[DFT (PBEsol)] tetragonal NbNaCs2OBr5 (I4mm): formation energy = -1.72 eV/atom
[DFT (r2SCAN)] Ca2PbBiO6 (R3): formation energy = -1.98 eV/atom
[hybrid DFT (HSE06)] monoclinic Y5Se7 (C2/m) (remark: doubtful: it includes the strain energy of another functional's geometry): formation energy = -2.13 eV/atom
[optPBE-vdW] triclinic C14H12Ag2F6N4S4 (P-1) (remark: doubtful: it includes the strain energy of another functional's geometry): formation energy = -0.35 eV/atom